First-principles data

Q: What does r2SCAN+U give for rhombohedral CrFe₂CoO₆ (R32)?
A: The calculated minimum direct band gap is 1.74 eV.

Task: estimate the r2SCAN+rVV10 result for Cs2ScAlS4 (I-4).
Answer: calculated minimum direct band gap 3.39 eV